DFT results

When fcc Rh Σ3(112)[1-10] symmetrical tilt grain boundary with F solute (substituting on the most compressed Rh site, one solute atom per 0.71 nm²) is calculated with r2SCAN (remark: this method missed its lab check), the solute segregation energy, referenced to a substitutional site in bulk Rh (negative values favour segregation) is -0.06 eV.